CuGaSi<sub>2</sub>O<sub>6</sub> in No. 146, neutral antisite copper on the gallium sublattice, supercell of 40 atoms / MS1 / net spin magnetization integrated over the cell 2 Bohr magnetons / largest local spin magnetic moment μ<sub>spin</sub> 0.389 Bohr magnetons
YSn in No. 11 / r2SCAN / bulk modulus B 69 GPa
HfTa<sub>4</sub>Si<sub>3</sub> (101) surface in No. 140, 6.8-Å-thick slab / r2SCAN / average nearest-neighbor distance 2.607 Å / slab thickness between the outermost nuclei 5.430 Å / minimum atomic pair distance r<sub>min</sub> 2.539 Å
ordered Mg<sub>0.2</sub>Cd<sub>0.8</sub>S<sub>0.4</sub>Se<sub>0.6</sub> in No. 8, lithium dopant on a cadmium site (site 2 of 4), substituted fraction x = 1/12 / HSE06 / calculated width of the largest electronic gap close to E<sub>F</sub> 1.972 eV / calculated energy separation between the highest filled and lowest empty states 0.000 eV
Rb2TiCl4Br2 in I4/mmm / PET-OMat-S (machine-learned potential) / formation energy per atom -1.88 eV per atom
Ag2CrBr6 in R-3, sheet, 1 layer / rev-vdW-DF2 (remark: doubtful: the smearing may have much effect on the result) / magnetic moment per atom 0.24 Bohr magnetons per atom
LaYCu2Si2, (11-20) film, about 8 Å thick (on the ordered crystal's own axes), with Ag for the outermost Cu / PBEsol / near-Fermi-level density of states (DOS, window half-width ≈ 0.2 eV) 0.428 states/eV per atom
Co5Ge3 in P63/mcm / r²SCAN+rVV10 / magnetic moment per atom 0.66 Bohr magnetons per atom
Ba<sub>2</sub>PdAu<sub>3</sub>Zn<sub>4</sub> in No. 115, neutral vacant gold site (4-fold site), supercell of 30 atoms / BEEF-vdW / near-Fermi-level density of states (DOS, window half-width ≈ 0.4 eV) 0.467 states/eV per atom
TlMnSbI<sub>6</sub> in No. 149 / HISS / largest local spin magnetic moment μ<sub>spin</sub> 4.746 Bohr magnetons
In2PSb in P3m1, neutral Sb interstitial, 36-atom cell, from the pure elements / AM05 (remark: doubtful: it includes the strain energy of another functional's geometry) / ΔE<sub>f</sub> 1.86 eV
ordered TaW<sub>2.5</sub>Mo<sub>0.5</sub> in No. 55, neutral vacant tantalum site, supercell of 32 atoms / rev-vdW-DF2 / near-Fermi-level density of states (DOS, window half-width ≈ 0.4 eV) 0.578 states/eV per atom
BSe (boron monoselenide) in No. 160, 2D form, 4 layers thick / TASK (remark: doubtful) / electron effective mass 0.29 m0
V<sub>4</sub>Mo in No. 166 / HSE12s / near-Fermi-level density of states (DOS, window half-width ≈ 0.2 eV) 1.186 states/eV per atom
Au<sub>8</sub>AgIn<sub>2</sub> (001) surface in No. 71, 5.9-Å-thick slab / PET-MAD-S 1.6 (machine-learned potential) / γ<sub>surf</sub> 0.91 J m⁻²
Ca<sub>2</sub>CrN<sub>3</sub> (100) surface in No. 2, 9.4-Å-thick slab / PET-OMat-S (machine-learned potential) / γ<sub>surf</sub> 0.94 J m⁻²
MgScAu<sub>4</sub>Al<sub>2</sub> in No. 166 / r2SCAN / near-Fermi-level density of states (DOS, window half-width ≈ 0.4 eV) 0.372 states/eV per atom
TiNbGe in No. 129, manganese dopant on a titanium site, substituted fraction x = 1/8 / r²SCAN+rVV10 / near-Fermi-level density of states (DOS, window half-width ≈ 0.4 eV) 0.631 states/eV per atom
Pt<sub>2</sub>PdGe<sub>4</sub> in No. 166 / r2SCAN / formation energy per atom -0.34 eV per atom
HoIn<sub>3</sub> in No. 221 / r2SCAN / Fermi-surface average of v<sub>F</sub> 2.578 10⁵ m/s / degree of spin polarisation around E<sub>F</sub> -67.09 % / largest local spin magnetic moment μ<sub>spin</sub> 3.907 Bohr magnetons; vs lab value: ordered moment = 9 μB (for Ho, 4.2 K)
Ti<sub>2</sub>NbZn<sub>3</sub> in No. 123, tantalum dopant on a titanium site, substituted fraction x = 1/8 / LDA / near-Fermi-level density of states (DOS, window half-width ≈ 0.4 eV) 0.828 states/eV per atom
Au6Cu7 in R-3m, (10-11) surface, 4.2 Å film / HSE06 (remark: doubtful: it includes the strain energy of another functional's geometry) / γ<sub>surf</sub> 1.05 J m⁻²
Cu<sub>2</sub>CdSiS<sub>4</sub> in No. 31, iron dopant on a copper site, substituted fraction x = 1/8 / HSE06 / calculated energy separation between the highest filled and lowest empty states 1.295 eV / net spin magnetization integrated over the cell 3 Bohr magnetons / largest local spin magnetic moment μ<sub>spin</sub> 2.712 Bohr magnetons
BaSrAl2 in Cmcm / PET-OMAD-S (machine-learned potential) / volume 39.0 Å³ per atom